With HSE06@PBE, we obtain for a two-dimensional crystal of ordered WS₁.₅Te₀.₅ [Pmn2₁, No. 31] (1 layer) (remark: doubtful) an ionization energy of 5.0 eV.
With r²SCAN, we obtain for the (0001) surface plane of tin(IV) oxide (SnO₂) [P3₁21, No. 152] (10.6 Å film) an ionization energy of 7.7 eV. As measured, SnO2 (P42/mnm) has an ionisation energy of 7.9 eV.
Calculations on the (100) surface of YNbO4 [P21] (5.1 Å film) with rSCAN yield an ionization energy of 7.1 eV.
With GGA-PBE, we obtain for the (100) surface plane of KCdSb [P4/nmm, No. 129] (19.2 Å film) an ionization energy of 3.2 eV.
With HSE06@PBE, we obtain for the (010) surface plane of ordered In₀.₅Ga₀.₅N [Cm, No. 8] (15.1 Å film) an ionization energy of 6.3 eV.
Calculations on the (100) surface plane of Pb₄SSe₂Te [C2/m, No. 12] (14.2 Å film) with GGA-PBEsol yield an ionization energy of 5.3 eV.
Calculations on the (110) surface of CdZnTe2 [I-42d] (11.1 Å film) with PBE+D3(BJ) yield an ionization energy of 5.2 eV.
With GGA-PBE, we obtain for the (11-20) surface of CuInSSe [R3m] (4.0 Å film) an ionization energy of 5.4 eV.
Calculations on the (11-20) surface of GaAlNAs [P3m1] (7.0 Å film) with r²SCAN yield an ionization energy of 5.1 eV.
Calculations on the (010) surface plane of YInScAlN₄ [Cm, No. 8] (5.3 Å film) with GGA-PBE yield an ionization energy of 3.9 eV.
Calculations on a sheet of Cr3AlO4Cl4 [Amm2] (1 layer) with rev-vdW-DF2 yield an ionization energy of 5.8 eV.
With HSE, we obtain for a two-dimensional crystal of ordered W₀.₅Mo₀.₅Te₂ an ionization energy of 5.1 eV.